Simulation summary

crystal; system; theory; work function of the atom-bearing side [eV]
single Ir adatom on suspended graphene containing a H-passivated divacancy, one H on each of its 4 edge atoms; where it lands, in a periodic sheet of 74 atoms; r2SCAN+rVV10; 4.63